Simulation summary

Al2 Hg1 Se1 Te3 (P1); vdW-DF-cx; mean atomic volume: 31 Å³ per atom
zinc-blende aluminium nitride, +4.5% strain applied along the [001] axis; r2SCAN meta-GGA; ΔE vs. the undeformed cell: 13.76 meV/atom; σ_uniaxial (tensile > 0): 10.28 GPa
C5 Si4 Ti1 (R3m); r2SCAN meta-GGA (remark: doubtful); lattice thermal conductivity κL along c at 300 K: 40.77 W/m·K
Al4 Ca1 Cd1 (F-43m); PET-OMAD-S (machine-learned potential) (remark: without LO-TO splitting); top zone-centre optical mode: 375 cm⁻¹
Hg1 Ni1 Sn2 Y1 (I-4m2); HSE06 hybrid DFT; average DOS within approximately ±0.2 eV of the Fermi level: 0.203 states/eV per atom
Ca1 O6 Sb2 Ti1 (R3); MS1 (remark: doubtful); electron effective mass m*: 3.17 m_e
lanthanum oxytelluride (La2O2Te) (I4/mmm), +2.25% [110] uniaxial strain, lateral dimensions fixed; DD-RSH-CAM; computed band gap: 2.8 eV
Ag2 Al1 Cu5 (I4/mmm); r2SCAN meta-GGA; ρ(300 K): 5 micro-ohm cm
Sc2C (Fd-3m); r2SCAN meta-GGA; mean atomic volume: 18 Å³ per atom
N2 O1 Zr2 (I4/mmm); r2SCAN meta-GGA; a: 4.014 angstrom; length of lattice vector c: 11.06 angstrom; mass density: 4.220 g/cm^3; nearest-neighbor distance averaged over all atoms: 2.043 angstrom; minimum first-shell coordination distance d_min of Zr: 1.964 angstrom; maximum first-shell bond length around zirconium: 2.161 angstrom
Pt4SiGe3 (R3m), on the lattice of Sn4SiGe3; DFT (PBEsol); computed band gap: 0.0 eV
Ba1 Cd5 (P6/mmm); r2SCAN meta-GGA; ħω_p (directional average): 5.044 eV; intraband plasma energy for polarisation parallel to the basal plane: 4.700 eV; c-axis unscreened plasma energy: 5.670 eV; direction-averaged resistivity scaling figure of merit (ρ0λ): 16.28 10⁻¹⁶ Ω m²; product of resistivity and electron mean free path in the ab plane: 17.99 10⁻¹⁶ Ω m²; ρλ along the c-axis: 13.69 10⁻¹⁶ Ω m²
Be1 Te4 Zn3 (I-42m); SG4; mean atomic volume: 26 Å³ per atom
Au1 Se2 Y1 (R-3m); DFT-LDA; computed band gap: 1.0 eV
C3 Hf4 Ta1 V1 (P3m1); PET-OMat-S (machine-learned potential) (remark: without LO-TO splitting); top zone-centre optical mode: 608 cm⁻¹
Au2 Hf1 Zn1 (Fm-3m); DFT (PBEsol); mean atomic volume: 17 Å³ per atom